Q: What does harmonic transition-state theory on optB88-vdW//rev-vdW-DF2 give for CH$_2$OH(a) → CH$_2$(a) + OH(a) on the iridium (100) surface (remark: the same calculation in rev-vdW-DF2 missed its lab check on barriers)?
A: The log10 of the forward rate coefficient in s⁻¹ at 200 °C is 6.9, the log10 of the forward rate coefficient in s⁻¹ at 300 °C is 7.9, the log10 of the forward rate coefficient in s⁻¹ at 400 °C is 8.7 and the log10 of the backward rate constant in site⁻¹ s⁻¹ at 300 °C and unit coverages is 2.3.

Task: estimate the harmonic transition-state theory on r2SCAN+rVV10//rev-vdW-DF2 result for the reaction Mo(CH2CHCH2)Cp(CO)2* → Mo(CH2CHCH2)(CO)2* + (Cp)* on Mo(321) precovered with 1.8 (Cp) per nm² (1.67 nm² cell) (remark: the same calculation in rev-vdW-DF2 missed its lab check on clean surfaces' barriers; an adsorbate's ring lies on the surface, and has nearly left its metal; it may split as it lands; the barrier may be far too high, as the path may not begin at the reactant's lowest pose; a lower path, on which other bonds change too, may exist; only an estimate, as no saddle converged; may be too fast, as any rise to the separated fragments isn't counted).
Answer: log10 of the forward rate coefficient in s⁻¹ at 200 °C -40.8, log10 of the forward rate coefficient in s⁻¹ at 300 °C -31.0 and log10 of the forward rate coefficient in s⁻¹ at 400 °C -24.0

Q: What does harmonic transition-state theory on optB88-vdW//rev-vdW-DF2 give for the reaction Ru(cymene)(tmm)* → Ru(cymene)* + tmm* on Ru(0001) precovered with 7.5 NH per nm² (1.59 nm² cell, cymene: p-cymene, tmm: trimethylenemethane) (remark: the same calculation in rev-vdW-DF2 missed its lab check on clean surfaces' barriers; the layer has a lower arrangement that the search missed; the layer rearranges into a lower form than its reference; only an estimate, as no saddle converged; may be too fast, as any rise to the separated fragments isn't counted)?
A: The log10 of the forward rate coefficient in s⁻¹ at 200 °C is -15.2, the log10 of the forward rate coefficient in s⁻¹ at 300 °C is -10.6, the log10 of the forward rate coefficient in s⁻¹ at 400 °C is -7.4 and the log10 γ (reaction probability per gas-phase collision with the surface, no blocking by the layer, 300 °C) is -18.7.